SrCO₃ (110) surface (space group Cmcm)
functional: DFT-r2SCAN
surface energy: 0.28 J/m2